Computed values

Mg₂ZnS₃ (Cc), Bi(Mg) center (site 2 of 2), 1 out of 12
functional: r²SCAN+D4
remark: doubtful
computed largest gap near E_F: 1.223 eV

Cd₅Zn₂Se₃Te₄ (P1), neutral V(Te) center (site 1 of 4), periodic cell with 28 atoms
functional: GW (G0W0@HSE06)
computed largest gap near E_F: 2.252 eV
computed energy separation between the highest filled and lowest empty states: 2.252 eV

Na₂H₂Ni₃P₂O₁₀ (P-1)
functional: LDA
computed largest gap near E_F: 0.484 eV
computed energy separation between the highest filled and lowest empty states: 0.484 eV

CdC2O4 (P21/c)
functional: BEEF-vdW
computed largest gap near E_F: 3.576 eV
computed energy separation between the highest filled and lowest empty states: 3.576 eV

SrY₂Te₄ (P2/m), neutral V(Y) center (site 1 of 2), periodic cell with 28 atoms
functional: HSE06
computed largest gap near E_F: 0.655 eV
computed energy separation between the highest filled and lowest empty states: 0.000 eV

ordered Cs₁.₅Rb₀.₅AuP (Pm), neutral V(P) center (6-fold site), periodic cell with 32 atoms
functional: HSE06
computed largest gap near E_F: 0.811 eV
maximum site-projected spin moment: 0.021 μ_B

chalcopyrite CuInSe₂
functional: revM06
computed largest gap near E_F: 2.346 eV
computed energy separation between the highest filled and lowest empty states: 2.346 eV
lab value: band gap 1.04 eV (chalcopyrite)

Hg3Zn2Te5 (Cm), neutral Hg vacancy (site 1 of 3), 30-atom cell
functional: HSE06
computed largest gap near E_F: 0.616 eV
computed energy separation between the highest filled and lowest empty states: 0.000 eV

Bi₂STeI₂, Br(I) center (site 2 of 2) in a sheet, 1 out of 12
functional: MGGAC
computed largest gap near E_F: 2.067 eV
computed energy separation between the highest filled and lowest empty states: 2.067 eV

LiNbCoAl (F-43m)
functional: r2SCAN
computed largest gap near E_F: 0.686 eV
computed energy separation between the highest filled and lowest empty states: 0.686 eV

InSb₃S₆ (Cmc2₁), neutral Sb(In) center, periodic cell with 40 atoms
functional: DD-r²SCANH+SOC
computed largest gap near E_F: 1.475 eV
computed energy separation between the highest filled and lowest empty states: 1.475 eV

Mg₂V₂O₇ (C2/c), neutral v(O) center (site 1 of 4), periodic cell with 44 atoms
functional: vdW-DF3-opt2
computed largest gap near E_F: 1.573 eV
computed energy separation between the highest filled and lowest empty states: 1.573 eV

eitelite Na₂MgC₂O₆, Si(C) center, 1 out of 8
functional: LDA
computed largest gap near E_F: 4.350 eV
computed energy separation between the highest filled and lowest empty states: 4.350 eV

KGeTaS₅ (P-1)
functional: r2SCAN
computed largest gap near E_F: 1.217 eV
computed energy separation between the highest filled and lowest empty states: 1.217 eV

WMo2Se3Te3, neutral Te-on-Se antisite (next to 3 Mo) in a sheet, 27-atom cell
functional: sX-LDA
computed largest gap near E_F: 1.599 eV
computed energy separation between the highest filled and lowest empty states: 1.599 eV

InGa4P4As (Cm), Sn substituting for Ga (site 3 of 4), 1 in 12
functional: HSE06
computed largest gap near E_F: 1.747 eV
computed energy separation between the highest filled and lowest empty states: 0.000 eV